Simulation summary

When electrons in InTeSe$_{3}$ (space group P2$_{1}$/m) is calculated with HSE06+SOC, the 600 K Seebeck coefficient when doped to 1e+20 carriers per cubic centimeter is 3 μV K⁻¹. When the 197Au Mössbauer spectrum of La$_{3}$Au$_{2}$ (space group I4/mmm) is calculated with r²SCAN, the Mössbauer quadrupole splitting of gold is -0.54 mm/s, the principal component of the electric field gradient at the gold site is -5.09 ×10²¹ V/m² and the Au-site field-gradient asymmetry parameter is 0.00. We ran GW (G0W0@HSE06) on HgCd$_{3}$O$_{4}$ (space group Pmn2$_{1}$) and found that its calculated E$_{g}$ is 1.05 eV. When HgAlSeBr (space group P3m1) is calculated with r2SCAN+rVV10, the principal component of the electric field gradient at the mercury site is 2.03 ×10²¹ V/m², the Hg-site field-gradient asymmetry parameter is 0.00, the abs(C$_{Q}$) for Hg is 19.0 MHz and the highest Hg NQR frequency is 9.48 MHz. We ran r2SCAN+SOC on KFeCl4 (space group Pnna) and found that its Fe orbital moment for magnetization along the b axis is 0.028 Bohr magnetons and its Fe orbital magnetic moment (spin quantization axis along c) is 0.029 Bohr magnetons. We ran r2SCAN+rVV10 on the 193Ir Mössbauer spectrum of Ta$_{2}$IrTe$_{6}$ (space group C2/m) and found that its Mössbauer quadrupole splitting of iridium is -1.87 mm/s, its principal component of the electric field gradient at the iridium site is -11.6 ×10²¹ V/m² and its Ir-site field-gradient asymmetry parameter is 0.50. When VFePd$_{4}$ (space group Pmmm) is calculated with r2SCAN+SOC, the magnetic anisotropy constant K is 0.14 MJ/m³, the magnetocrystalline anisotropy (MCA) is 0.037 meV per magnetic atom, the magnetocrystalline anisotropy field μ₀H_A is 1.2 T, the hardness parameter κ is 1.42 and the theoretical limit of the magnetic energy product (BH)_max is 17 kJ/m³. We ran r²SCAN on Ti$_{2}$IrCu (space group P4/mmm) and found that its principal component of the electric field gradient at the iridium site is 5.93 ×10²¹ V/m² and its Ir-site field-gradient asymmetry parameter is 0.00. We ran r2SCAN+SOC on Ni$_{9}$Ga$_{2}$Te (space group P4/mmm) and found that its magnetic anisotropy constant K is 0.080 MJ/m³ and its magnetocrystalline anisotropy (MCA) is 0.0087 meV per magnetic atom. We ran r²SCAN on double perovskite Nd$_{2}$MgTiO$_{6}$ and found that its Fröhlich coupling constant α for holes is 4.25 and its hole polaron stabilization energy is 335 meV. When ZnMnTe$_{2}$ (space group R3m) is calculated with r2SCAN+rVV10, the rms displacement of Zn along c at 298 K is 0.143 Å, the 298 K rms displacement ⟨u_⊥c²⟩^(1/2) of zinc atoms is 0.132 Å, the rms displacement of Mn along c at 298 K is 0.132 Å, the 298 K rms displacement ⟨u_⊥c²⟩^(1/2) of manganese atoms is 0.144 Å, the rms displacement of Te along c at 298 K is 0.125 Å and the 298 K rms displacement ⟨u_⊥c²⟩^(1/2) of tellurium atoms is 0.125 Å. We ran r²SCAN on Sr$_{2}$IrN$_{2}$ (space group I4/mmm) and found that its abs(C$_{Q}$) for Ir is 1441 MHz and its highest Ir NQR frequency is 720 MHz.